Simulation summary

ωB97M-V//r²SCAN+rVV10 run on GaMe3 adsorbed on α-cristobalite SiO2(101) with 4.9 F per nm², coverage 0.61 per nm², intact (remark: not checked against measurements) finished: E_slab+ads − E_slab − E_ads,free = -0.46 eV
r²SCAN+rVV10 run on NEt3 adsorbed on Si(100)-(2×1), with one Cl on each dimer atom, not dissociated, surface concentration 0.85E14 cm-2 (remark: not checked against measurements) finished: E_slab+ads − E_slab − E_ads,free = -0.43 eV